formula; space group; case; method; remark; result
parallel bilayer of BN midway between Ab Bc and Ab Ca stacking; -; sites lettered from the bottom, anions in capitals, doped by two symmetric gates, carriers at 300 K, atoms held fixed; rev-vdW-DF2; not checked against measurements; "electronic free energy relative to Ab Bc stacking with 3×10¹³ holes per cm² 3.22 meV per unit cell; electronic free energy relative to Ab Bc stacking with 1×10¹³ holes per cm² 3.89 meV per unit cell; electronic free energy relative to Ab Bc stacking with 0.3×10¹³ holes per cm² 4.10 meV per unit cell; electronic free energy relative to Ab Bc stacking with no carriers 4.17 meV per unit cell"
cyclo-C(CH2CH3)CH2CH2CH2CH adsorbed on Ru(10-11); -; -; r2SCAN+rVV10//rev-vdW-DF2; the same calculation in rev-vdW-DF2 missed its lab check; "E_ads (negative if bound) -2.05 eV; formation energy referenced to gas-phase CH4 and H2 4.60 eV"
alpha-GaN; -; substitutional P impurity at the N site, net spin 1 μB at charge +1 and 0 μB at charge 0; HSE06 hybrid DFT; "from an extrapolated curve; such values missed their lab check"; "E(q = +1, Req of q = 0) − E(q = +1, Req of q = +1) 0.32 eV; SHR in charge state +1, from the geometry of charge state 0 7.0"
C; Fd-3m; Cl substitutional, charge -2, spin 1/2, about Cs symmetry, nucleus: Cl with 3 C at 1.73 to 2.06 Å, part of the defect, 2.06 Å from the atom with the most spin; PBEsol on HSE06 geometries; -; "quadrupolar coupling constant CQ of chlorine-35 -57.8 MHz; Voronoi spin population of the atom 0.185 electrons"
am-InGaZnO4; -; "O atom (bonded to 1 In, 1 Ga and 2 Zn; 3.75 Å from the defect) at interstitial H (charge -1; as a hydroxyl; nearest metals Zn at 2.4 Å, Ga at 2.4 Å, Zn at 2.5 Å, In at 2.7 Å and In at 2.8 Å)"; r2SCAN meta-GGA; "not checked against measurements; a learned potential made the glass; metals trap two of the electrons, and in HSE06 such forms are almost never as stable as charge +1; without the cell's charged background, about 0.2 eV higher per unit of positive charge; with the core hole its sign may differ"; "initial-state contribution to the O 1s binding energy shift from the average over O atoms in the defect-free film 0.16 eV; change in the atom's initial-state O 1s binding energy on introducing the defect 0.13 eV"
MoO2Cl2 adsorbed on bare cubic TaN(100), distorted; -; coverage 0.65 per nm², intact; rev-vdW-DF2; "the thin slab distorts; the surface is metastable, as it has a lower form"; shortest O-Ta bond length between adsorbate and surface 1.93 Å
polar o-phase (Pca21) Hf0.5Zr0.5O2 (101) film with 8 layers of metal ions and vacuum on both sides; -; polar axis c, Hf and Zr in alternate planes, with 4 H2O taken up on each face per 37 Å² cell; r2SCAN+rVV10; "the same calculation in HSE06 missed its lab check; it may have no barrier to the lower form; some molecules are loosely bound and turn easily; sensitive to the arrangement of H; only metastable; the k-mesh can miss a band edge"; "ionisation potential from the bulk valence band maximum at the positively polarised face 4.41 eV; bulk-based ionization potential (IP) of the negative polar face 6.65 eV"
an isolated pair of neutral Zn and Xe atoms; -; lowest electronic state found, relative to the separate atoms; scalar-relativistic LDA; not checked against measurements; "energy relative to the separated atoms at R = 3.5 Å -0.056 eV; energy relative to the separated atoms at R = 3.75 Å -0.061 eV"
gaseous Ir(hfac); -; name: (hexafluoroacetylacetonato)iridium; ωB97M-V without VV10//ωB97X-D3(BJ); not checked against measurements; static isotropic electronic polarizability α_iso 17.3 Å3
NiAl; Pm-3m; Ni randomly substituted for Al, 11.8 per 100 lattice sites, or 24% of the Al sites; r2SCAN on PBEsol geometries; a cell changed shape, which a film might not allow; "approximate Ni share of the projected DOS at the Fermi level 97 %; approximate Al share of the projected DOS at the Fermi level 3 %"
Na + P system (two neutral atoms in free space); -; lowest electronic state found; scalar-relativistic r2SCAN; -; "energy difference ΔE between the second-lowest and lowest electronic configurations found at a separation of 1.4 Å 0.62 eV; energy difference ΔE between the second-lowest and lowest electronic configurations found at a separation of 1.5 Å 0.25 eV; energy difference ΔE between the second-lowest and lowest electronic configurations found at a separation of 1.6 Å 0.18 eV; energy difference ΔE between the second-lowest and lowest electronic configurations found at a separation of 1.8 Å 0.49 eV; energy difference ΔE between the second-lowest and lowest electronic configurations found at a separation of 2 Å 0.01 eV; energy difference ΔE between the second-lowest and lowest electronic configurations found at a separation of 2.2 Å 0.31 eV"
interstitially dissolved O in the subsurface region of Al3Sc(111) terminated by Al and Sc; -; the most weakly bound atom of an adsorbed layer of 10.3 O atoms/nm² (9 per cell), with the others left on the surface, most stable site 2.15 to 4.3 Å deep; r2SCAN+rVV10 on rescaled rev-vdW-DF2 geometries; "the same calculation in rev-vdW-DF2 missed its lab check on pure metals; the layer reconstructs the surface, and other reconstructions may be lower"; relative energy (on-surface oxygen taken as zero) 1.28 eV
adsorbate-free In2O3(111) (bixbyite); -; reaction In* + Htfac(g) → In(tfac)* + H* (on O) (tfac = trifluoroacetylacetonate) at a top In atom (originally bonded to 5 O), 1.78 nm² cell; r2SCAN+rVV10; "not checked against measurements; a state may be metastable"; ligand-uptake reaction energy -2.27 eV
AlN(10-10) passivated with OH on Al and H on N, one on each top-layer atom; -; reaction O-H* + SiMe3(NMe2) → O-SiMe3* + HNMe2 (first ligand exchange), 0.93 nm² cell; r2SCAN+rVV10; -; interatomic distance of the newly created Si-O bond in the reaction product 1.64 Å
the (31-44) twin boundary in WC-type MoP; -; -; r2SCAN meta-GGA; not checked against measurements; "W_sep referenced to bulk-cut surfaces after relaxation 2.64 J m-2; bulk W_sep on the GB planes 4.29 J m-2"
Si–Si bond cleavage by water in the Si cluster model SiH(SiH3)(OH)-SiH3 in the aqueous phase; -; 3 further explicit waters, in pure water, associative path; PBE0-D3(BJ)/SMD//B3LYP-D4; this method missed its lab check; "ΔGRC relative to isolated reactants (T = 25 °C) 9.3 kJ/mol; relative free energy ΔG of the adduct IM1 at 25 °C (separated reactants taken as zero) 89.2 kJ/mol; Gibbs free energy of TS2 (Si–Si bond cleavage) relative to the separated reactants at 25 °C 100.6 kJ/mol; G_rel of intermediate 2 after bond scission and attachment of a new group to the center (25 °C, reference: separated reactants) 80.6 kJ/mol; relative Gibbs energy of the third transition state (hydrogen transfer, 25 °C, separated reactants = 0) 84.6 kJ/mol; Gibbs free energy of the product complex relative to the separated reactants at 25 °C -65.5 kJ/mol"